PBEsol predicts that ZrTaCo2Ni2 in Imm2 (remark: doubtful: the average over energy may be far from the value at the Fermi level itself, and can even change the other way) has a mean density of states in a window of roughly ±0.4 eV centred on EF of 1.197 states/eV per atom.
HSE06 gives a zirconium substitutional on tantalum (Zr_Ta) in ordered Ta0.5Nb0.5W2 in P-3m1 (1 of 6 replaced) a mean density of states in a window of roughly ±0.4 eV centred on EF of 0.453 states/eV per atom.